Formula, Space group, Method, Remark, In₂PAs–Al₂PAs mixing energy (P4̄m2 endmembers as reference) [meV per atom]
Al3InP2As2, Fmm2, PBE+D3(BJ), doubtful: it includes the strain energy of another functional's geometry, 3.169